Formula & Space group & Case & Theory & Electron effective mass [m_0] \\
\hline
orthorhombic WMo₃Se₄Te₄ & Imm2 & under biaxial strain of +2.25% in the (010) plane, other dimensions fixed & GGA-PBE & 0.65 \\